Calculated properties

Compound; Symmetry; System; Method; Result
Nb6PtPd; P4/mmm; +1% biaxial strain in the (110) plane, other dimensions held; PET-OMAD-S (machine-learned potential); "strain energy 4.148 meV per atom; average in-plane stress (tensile positive) 3.881 GPa"
monoclinic TaMoS4; C2/m; +3% uniaxial deformation along [010], cell otherwise fixed; PBE+D3(BJ); "strain energy 9.489 meV per atom; applied uniaxial stress (σ > 0 for tension) 5.692 GPa"
rhombohedral Al2AsP; R3m; +1.5% biaxial strain in (11-20), no Poisson relaxation; PBEsol; "strain energy 5.503 meV per atom; average in-plane stress (tensile positive) 2.699 GPa"
monoclinic LaCu2InO4; C2/m; -2% isotropic strain within the (001) plane; SevenNet-0 (machine-learned potential); "strain energy 5.150 meV per atom; average in-plane stress (tensile positive) -2.579 GPa"